Calculated properties

formula & case & method & remark & result \\
\hline
Al doping on the Hf site in an amorphous HfO$_{2}$ capacitor stack with Ru(0001) electrodes on both sides & 5.5 Å from the electrode's outer plane at interface 1, in the amorphous HfO2, at a site bonded to 8 O, 10.5×10¹³ per cm² & LAK & one site in one model & equilibrium defect charge state at the electrode's Fermi level -1 e; change in the electrode's Bader electron count caused by the defect -0.42; net atomic charge of Al from Bader analysis 2.60 e \\
interstitial oxygen in a monoclinic HfO$_{2}$(010) stack between TiN(001) electrodes, enriched by 7.5 O per nm² & 8.1 Å from the electrode's outer plane at interface 1, in the monoclinic HfO2, 9.4×10¹³ per cm² & LAK & one site in one model & equilibrium defect charge state at the electrode's Fermi level -2 e; change in the electrode's Bader electron count caused by the defect -0.69; net atomic charge of O from Bader analysis -1.34 e \\
La on Al's site in a stack of amorphous Al2O3 between TiN(001) electrodes with 5.2 more O per nm² & 6.3 Å from the electrode's outer plane at interface 1, in the amorphous Al2O3, at a site bonded to 6 O, 8.6×10¹³ per cm² & LAK & one site in one model & equilibrium defect charge state at the electrode's Fermi level 0.00 e; change in the electrode's Bader electron count caused by the defect 0.10; net atomic charge of La from Bader analysis 2.12 e \\